{"formula": "N vacancy plus O close to the interface between Si3N4 and a polar face of GaN", "case": "Ga-face GaN(0001)/Si3N4, interface no. 1, 1.4 Å on the GaN side", "xc": "hybrid DFT (HSE06)", "remark": "one site in one model; shallow levels aren't counted", "stable charge state for EF from EV to EC in GaN [e]": 1}
{"formula": "Mg_Ga near the pseudomorphic Al0.25Ga0.75N/GaN(0001) heterointerface", "case": "4.0 Å into the Al0.25Ga0.75N from interface 1, the Ga face, (0001), of GaN against Al0.25Ga0.75N", "xc": "TASK", "remark": "one site in one model; shallow levels aren't counted", "stable charge state for EF from EV to EC in GaN [e]": -1}